{"compound": "interstitial O2 molecule in amorphous In-Ga-Zn oxide (In:Ga:Zn = 1:2:1)", "system": "at the edge of a void, where it stays an S = 1 O2 molecule at net charge 0, neither O attached to a metal, electron chemical potential at the CBM, O2 gas reservoir", "method": "hybrid DFT (HSE06)", "remark": "a learned potential made the glass; not checked against measurements, and a related check on crystals missed; without dispersion; one site in one model", "formation energy at charge 0 [eV]": 1.04, "formation energy at charge -1 [eV]": 0.26, "formation energy at charge -2 [eV]": -0.14}
{"compound": "O vacancy in the vicinity of the a-Al2O3/a-ZrO2 interface", "system": "4.2 Å deep in amorphous ZrO2 measured from interface 1, site bonded to 3 Zr atoms, Fermi level at its own VBM, O2 molecules as reservoir", "method": "hybrid DFT (HSE06)", "remark": "one site in one model; not checked against measurements", "formation energy of the defect with charge q = +1 [eV]": 1.81, "formation energy of the defect with charge q = 0 [eV]": 6.12, "formation energy of the defect with charge q = -1 [eV]": 10.84, "formation energy of the defect with charge q = -2 [eV]": 15.64}